{"compound": "Co2MoW", "space_group": "Cmmm, No. 65", "method": "vdW-DF2", "remark": "without LO-TO splitting", "top zone-centre optical mode [cm-1]": 232}
{"compound": "InB3N3P", "space_group": "R3m, No. 160", "method": "GFN1-xTB (tight binding)", "remark": "without LO-TO splitting", "top zone-centre optical mode [cm-1]": 1108}
{"compound": "stannite SnCdAg2Se4", "system": "+1.5% biaxial strain in the (110) plane", "method": "PET-OMat-S (machine-learned potential)", "remark": "without LO-TO splitting", "top zone-centre optical mode [cm-1]": 207}
{"compound": "Zn2Hg2CdTe5", "space_group": "R3m, No. 160", "method": "PET-MAD-S 1.6 (machine-learned potential)", "remark": "without LO-TO splitting", "top zone-centre optical mode [cm-1]": 188}
{"compound": "InAu2Hf", "space_group": "Fm-3m, No. 225", "method": "r²SCAN", "remark": "without LO-TO splitting", "top zone-centre optical mode [cm-1]": 125}
{"compound": "HgLaTlBr6", "space_group": "P312, No. 149", "system": "at 1 GPa", "method": "r²SCAN", "remark": "without LO-TO splitting", "top zone-centre optical mode [cm-1]": 164}
{"compound": "BiInMg", "space_group": "F-43m, No. 216", "method": "GGA-PBEsol", "remark": "without LO-TO splitting", "top zone-centre optical mode [cm-1]": 196}
{"compound": "InTeS", "space_group": "Cmcm, No. 63", "system": "at 4.5 GPa", "method": "GGA-PBEsol", "remark": "without LO-TO splitting", "top zone-centre optical mode [cm-1]": 263}
{"compound": "Th2ZnMgN4", "space_group": "Pmm2, No. 25", "method": "HSE", "remark": "without LO-TO splitting", "top zone-centre optical mode [cm-1]": 594}
{"compound": "CdBi3N", "space_group": "Pm-3m", "method": "r²SCAN", "remark": "without LO-TO splitting", "top zone-centre optical mode [cm-1]": 70}
{"compound": "Sn6Si3Ge", "space_group": "R3m", "method": "GFN1-xTB (tight binding)", "remark": "without LO-TO splitting", "top zone-centre optical mode [cm-1]": 373}
{"compound": "Bi2S2Se", "space_group": "Immm", "method": "DFT-LDA", "remark": "without LO-TO splitting", "top zone-centre optical mode [cm-1]": 215}
{"compound": "AlGaS2Se", "space_group": "Cm, No. 8", "system": "+1% biaxial strain in the (100) plane", "method": "HSE", "remark": "without LO-TO splitting", "top zone-centre optical mode [cm-1]": 498}
{"compound": "SiN2", "space_group": "Pa-3, No. 205", "system": "-1% uniaxial strain along [111]", "method": "GGA-PBEsol", "remark": "without LO-TO splitting", "top zone-centre optical mode [cm-1]": 1039}
{"compound": "lithium hexahydridoplatinate(IV) (Li2PtH6)", "space_group": "Fm-3m, No. 225", "system": "+3.6% biaxial strain in the (001) plane, other dimensions held", "method": "r²SCAN", "remark": "without LO-TO splitting", "top zone-centre optical mode [cm-1]": 2194}
{"compound": "W2TaNbSi2", "space_group": "Fmm2, No. 42", "method": "HSE12s", "remark": "without LO-TO splitting", "top zone-centre optical mode [cm-1]": 482}